CsGaS2 [C2, no. 5] / PBEsol / lowest q = 0 optical phonon frequency ν_opt (minus sign if imaginary) 30.07 cm^-1 / ⟨ε∞⟩ 3.541 / static refractive index n(0) averaged over directions 1.882
ordered In0.5Ga0.5AlO3 [R-3, no. 148], uniaxial [0001] strain of -0.5% / r2SCAN / average lateral strain 0.075 %
Zn2Si [Fm-3m], -1% biaxial strain in the (001) plane / LDA / lowest q = 0 optical phonon frequency ν_opt (minus sign if imaginary) 134.0 cm^-1
LaCu2GeSi [I4mm, no. 107] / PBEsol / (ρλ)_ab 16.53 10⁻¹⁶ Ω m² / product of resistivity and electron mean free path along the c direction 13.43 10⁻¹⁶ Ω m² / νH 0.254 / longitudinal sound speed in the polycrystalline material 5.309 km/s / polycrystalline shear wave velocity 3.048 km/s / elastic Debye temperature θD 391.5 K
ScAsO3 [R3m, no. 160] / r2SCAN+D3(BJ)-ATM / ⟨ε∞⟩ 3.763 / static refractive index n(0) averaged over directions 1.940 / Δn (ne − no) -0.127
CaLa2SnN [P4/mmm, no. 123] / HSE06 / elastic stiffness coefficient c33 114.6 GPa / elastic stiffness coefficient c44 54.95 GPa / νH 0.218 / longitudinal sound speed in the polycrystalline material 4.834 km/s / polycrystalline shear wave velocity 2.902 km/s / elastic Debye temperature θD 324.4 K
Ag9Li [P4/mmm, no. 123] / MACE-MPA-0 (machine-learned potential) / lowest q = 0 optical phonon frequency ν_opt (minus sign if imaginary) 33.04 cm^-1
MgZnTe2 [I-42d], +0.5% biaxial strain in the (110) plane / PBEsol / energy difference ΔE with respect to the unstrained lattice 0.331 meV/atom / ⟨σ∥⟩ (tension positive) 0.347 GPa
YWN3 [Cmcm, no. 63] / DD-PBE0 / calculated energy gap 2.05 eV
Ta3Fe3Ni3Al2Ga [Imm2] / SevenNet-0 (machine-learned potential) / isotropic shear modulus μ (Hill approximation) 20.07 GPa / aggregate Young's modulus Y (VRH) 58.25 GPa / max. Γ phonon freq. (computed cell) 295.4 cm^-1 / TaFeNiAl–TaFeNiGa mixing energy (F-43m endmembers as reference) -4.063 meV/atom / νH 0.451 / longitudinal sound speed in the polycrystalline material 4.597 km/s
Sr2OIBr [Ima2, no. 46], -1.5% biaxial strain parallel to (100) / r2SCAN+SOC / volume per atom 29.6 Å³ per atom
B2NP [Pmc21] / TASK / electron effective mass m* 0.25 m0